Computed values

* Fe2Ge (P-62m): r2SCAN absorption of a small sphere in water (400 to 700 nm) 18 μm²/μm³, absorption of a small sphere in water (700 to 1350 nm) 3.6 μm²/μm³
* Al2Zn3Sr (P6/mmm): r2SCAN absorption of a small sphere in water (400 to 700 nm) 11 μm²/μm³, absorption of a small sphere in water (700 to 1350 nm) 3.4 μm²/μm³
* InPdZr6 (I4/mmm): r2SCAN absorption of a small sphere in water (400 to 700 nm) 17 μm²/μm³, absorption of a small sphere in water (700 to 1350 nm) 4.2 μm²/μm³
* Y4MgRu3 (P4/mmm): r2SCAN absorption of a small sphere in water (400 to 700 nm) 18 μm²/μm³, absorption of a small sphere in water (700 to 1350 nm) 6.3 μm²/μm³
* Zn2AcCa (Fm-3m): r2SCAN absorption of a small sphere in water (400 to 700 nm) 18 μm²/μm³, absorption of a small sphere in water (700 to 1350 nm) 6.1 μm²/μm³
* InZn2PdLa (Imm2): r2SCAN absorption of a small sphere in water (400 to 700 nm) 22 μm²/μm³, absorption of a small sphere in water (700 to 1350 nm) 5.4 μm²/μm³
* Nb2TiSe6 (C2/m): r²SCAN+rVV10 absorption of a small sphere in water (400 to 700 nm) 18 μm²/μm³, absorption of a small sphere in water (700 to 1350 nm) 7.3 μm²/μm³
* Y2C2Te (C2/c): r2SCAN absorption of a small sphere in water (400 to 700 nm) 18 μm²/μm³, absorption of a small sphere in water (700 to 1350 nm) 6.8 μm²/μm³
* Zn8Ir4Sr (I4/mmm): r2SCAN absorption of a small sphere in water (400 to 700 nm) 24 μm²/μm³, absorption of a small sphere in water (700 to 1350 nm) 6.3 μm²/μm³
* GaMo5Ta6 (Immm): r2SCAN absorption of a small sphere in water (400 to 700 nm) 10 μm²/μm³, absorption of a small sphere in water (700 to 1350 nm) 3.8 μm²/μm³
* AgMg4Y (Pmma): r2SCAN absorption of a small sphere in water (400 to 700 nm) 18 μm²/μm³, absorption of a small sphere in water (700 to 1350 nm) 3.5 μm²/μm³
* CuNi2Fe (Pmmm): r2SCAN absorption of a small sphere in water (400 to 700 nm) 14 μm²/μm³, absorption of a small sphere in water (700 to 1350 nm) 4.5 μm²/μm³
* MnCrVSi (F-43m): r2SCAN absorption of a small sphere in water (400 to 700 nm) 6.4 μm²/μm³, absorption of a small sphere in water (700 to 1350 nm) 2.4 μm²/μm³
* GaZnCu3 (Cmcm): r2SCAN absorption of a small sphere in water (400 to 700 nm) 22 μm²/μm³, absorption of a small sphere in water (700 to 1350 nm) 1.9 μm²/μm³
* Bi4Rh2Ba3 (C2/m): r²SCAN+rVV10 absorption of a small sphere in water (400 to 700 nm) 18 μm²/μm³, absorption of a small sphere in water (700 to 1350 nm) 5.6 μm²/μm³
* RhRuScSi (F-43m): r2SCAN absorption of a small sphere in water (400 to 700 nm) 11 μm²/μm³, absorption of a small sphere in water (700 to 1350 nm) 3.5 μm²/μm³